yttrium molybdenum telluride YMo6Te8 (R-3) by r2SCAN+rVV10 → ε″ (interband, 0.5 eV) 9.8, ε″ (interband, 0.75 eV) 6.2, ε″ (interband, 1 eV) 7.5, ε″ (interband, 1.25 eV) 8.5, ε″ (interband, 1.5 eV) 8.6, ε″ (interband, 2 eV) 12
lithium scandium chloride LiSc2Cl6 (R3) by r2SCAN → average partial charge on lithium by Bader partitioning 0.92 e, average partial charge on scandium by Bader partitioning 1.82 e, average partial charge on chlorine by Bader partitioning -0.76 e
aluminum germanide Al3Ge (Pm-3m) by r2SCAN → lightness (L*) 97, a* 0.00, yellowness (b*) 1, chroma C* 1
yttrium zinc telluride Y4ZnTe (Pnma) by r2SCAN → tellurium 5p occupation number per atom 4.4, DOS-weighted average of E − EF over occupied Te 5p states -4.29 eV